Simulation summary

Q: What does DFT (PBEsol) give for AlGa₄La₅ (P4/mmm, tetragonal) (remark: without LO-TO splitting)?
A: The highest phonon wavenumber at q = 0 (without LO–TO splitting) is 206 1/cm.

Q: What does SOGGA give for Y₈C₃NS₄ (R3̄m, rhombohedral)?
A: The density of states N(E) averaged over approximately EF ± 0.4 eV is 0.150 states/eV per atom.

Q: What does r2SCAN+SOC give for a (010) slab of SnCuScSe₂Te (Cmcm, orthorhombic) (film 13.4 angstroms in thickness) (remark: doubtful: it includes the strain energy of another functional's geometry)?
A: The specific surface energy is 0.14 J/m^2.

Task: estimate the HISS+SOC result for Bi₂SeO₆ (Ccce, orthorhombic) (remark: doubtful).
Answer: reciprocal of the direction-averaged inverse hole effective mass 1.887 m₀

Q: What does SevenNet-l3i5 (machine-learned potential) give for Au₇Pd₄ (P1̄, triclinic)?
A: The formation enthalpy is -0.09 eV/atom.

Task: estimate the DFT-LDA result for Co substituting for Ag (next to 7 Ag and 3 Te) in RbAg3Te2 (P-1) (1 in 18).
Answer: net spin magnetic moment per cell 2.082 Bohr magnetons and largest atomic spin magnetic moment 1.708 Bohr magnetons

Q: What does r2SCAN meta-GGA give for gallium-site calcium in SC16 gallium arsenide (Pa3̄, cubic) (site fraction 1/16)?
A: The cell length a is 7.006 Å, the average distance from the dopant site to its 4 nearest neighbors is 2.832 Å and the relative change in volume per atom is 1.935 %.

Q: What does r2SCAN meta-GGA give for a neutral Se interstitial in Hg4ZnSe2Te3 (Imm2) (30-atom cell)?
A: The calculated gap between the highest occupied and lowest unoccupied levels is 0.000 eV.

Task: estimate the PBEsol+D3 result for the (100) surface of MgCu2GeSe4 (I-42m) (14.3 Å film).
Answer: electron affinity 5.00 eV

Q: What does SevenNet-l3i5 (machine-learned potential) give for InSeO₃F (P1̄, triclinic)?
A: The minimum optical phonon frequency ω_min at the Γ point (imaginary modes negative) is 57.10 1/cm.

Task: estimate the HSE12s result for a (001) slab of AlAuS₂ (C2/c, monoclinic) (film 5.8 angstroms in thickness).
Answer: IP 6.60 eV

Q: What does r2SCAN+SOC give for a (101̄0) slab of MoZr₂B₆ (P6/mmm, hexagonal) (film 4.6 angstroms in thickness)?
A: The density of states N(E) averaged over approximately EF ± 0.2 eV is 0.437 states/eV per atom.

Q: What does r2SCAN meta-GGA give for tungsten-site bismuth in β-tungsten diphosphide (site fraction 1/12)?
A: The density of states N(E) averaged over approximately EF ± 0.4 eV is 0.227 states/eV per atom.

Task: estimate the PET-MAD-S 1.6 (machine-learned potential) result for chalcopyrite LiGaTe2 (I-42d).
Answer: formation enthalpy -0.76 eV/atom

Q: What does r2SCAN meta-GGA give for a (100) thin film of CrB (chromium monoboride) (about 9 Å thick, with molybdenum in place of the outermost chromium)?
A: The workfunction is 4.57 eV.

Task: estimate the optB88-vdW result for Mo₂NbTaC₄ (Cm, monoclinic).
Answer: density of states N(E) averaged over approximately EF ± 0.4 eV 0.536 states/eV per atom

Q: What does HSE06 hybrid DFT give for selenium-site sulfur (4-fold site) in InRh₄Se₈ (I4̄m2, tetragonal) (site fraction 1/16)?
A: The density of states N(E) averaged over approximately EF ± 0.4 eV is 0.452 states/eV per atom.

Task: estimate the HSE06 hybrid DFT result for WFe₅Si₄ (P4/mmm, tetragonal) (remark: doubtful: it includes the strain energy of another functional's geometry).
Answer: formation enthalpy 0.14 eV/atom

Task: estimate the rVV10 result for Cd2SnBr6 (C2/m).
Answer: effective mass of electrons 0.49 m₀

Task: estimate the PBEsol+D3 result for CsPo (P63/mmc).
Answer: formation enthalpy -0.86 eV/atom

Q: What does WC give for a (100) slab of Ni₂Co₅Fe (I4/mmm, tetragonal) (film 3.5 angstroms in thickness)?
A: The workfunction is 4.32 eV.

Q: What does HSE06 hybrid DFT give for a neutral yttrium vacancy defect in In₅CuY (P4/mmm, tetragonal) (28-atom simulation cell)?
A: The density of states N(E) averaged over approximately EF ± 0.4 eV is 0.402 states/eV per atom.

Q: What does r2SCAN+D3(BJ)-ATM+SOC give for a neutral indium vacancy defect (site 1 of 4) in In₄NP₂As (Pm, monoclinic) (vs. pure elements, 32 atoms/cell) (remark: doubtful: it includes the strain energy of another functional's geometry)?
A: The ΔEf is 3.53 eV.

Q: What does r2SCAN+D3(BJ) give for AlGaGe2Se2 (P2/m)?
A: The theoretical density is 4.589 g/cm3, the avg. NN distance rNN is 2.426 Å, the cell length a is 6.683 Å, the length of lattice vector b is 3.864 Å, the cell parameter along the c axis is 11.43 Å and the lattice parameter β (conventional cell) is 101.2 °.

Task: estimate the DFT (PBEsol) result for a neutral indium vacancy defect (4-fold site) in In₄CdMgO₈ (R3m, rhombohedral) (28-atom simulation cell).
Answer: net spin magnetic moment per cell 3 Bohr magnetons and largest atomic spin magnetic moment 0.517 Bohr magnetons

Task: estimate the r2SCAN+D3(BJ) result for HfTi2Te5Se (Cc).
Answer: density of states N(E) averaged over approximately EF ± 0.4 eV 0.420 states/eV per atom and excess enthalpy over a mechanical mixture of P3̄1c HfTi₂Se₆ and P3̄1c HfTi₂Te₆ 4.616 meV/atom

Task: estimate the rMS-RPBEl result for Sc5ZrN6 (C2/m) (remark: doubtful: it includes the strain energy of another functional's geometry).
Answer: formation enthalpy -1.81 eV/atom

Task: estimate the N12 result for silver-site gold (next to 8 Ag and 4 Zn) in ZnAg₄ (C2/m, monoclinic) (site fraction 1/28).
Answer: density of states N(E) averaged over approximately EF ± 0.4 eV 0.261 states/eV per atom

Task: estimate the PBEsol+SOC result for half-Heusler PbAuHo.
Answer: net magnetic moment μ 1.18 μB/atom

Task: estimate the HSE06 hybrid DFT result for a (110) slab of Cu₅Ag (P4/mmm, tetragonal) (film 7.5 angstroms in thickness) (remark: doubtful: it includes the strain energy of another functional's geometry).
Answer: specific surface energy 1.21 J/m^2

Q: What does MACE-MPA-0 (machine-learned potential) give for a neutral manganese vacancy defect in MnCu₂SbS₄ (I4̄2m, tetragonal) (vs. pure elements, 32 atoms/cell)?
A: The ΔEf is 1.35 eV.

Task: estimate the r2SCAN meta-GGA result for a neutral Ta interstitial in Ba3TaSn2O9 (P4/mmm) (30-atom cell, from the pure elements).
Answer: ΔEf 4.99 eV